DFT results

1. amorphous InGaZnO4, H atom (neighbours In at 1.79 Å (which has 5 O); nearest O at 2.63 and 2.66 Å) at an O vacancy holding one H (charge -1; as H on metal; the missing O was bonded to 1 In, 1 Ga and 1 Zn; nearest metals In at 1.8 Å, Zn at 1.9 Å, Ga at 2.1 Å, In at 2.7 Å and In at 3.5 Å): HSE06 on r2SCAN geometries (remark: such values missed their lab check, which had only other elements; a learned potential made the glass; it may ionize in a larger cell; metals trap two of the electrons, and in HSE06 such forms are almost never as stable as charge +1) ²H quadrupole coupling constant C_Q 0.060 MHz, quadrupolar asymmetry parameter ηQ 0.08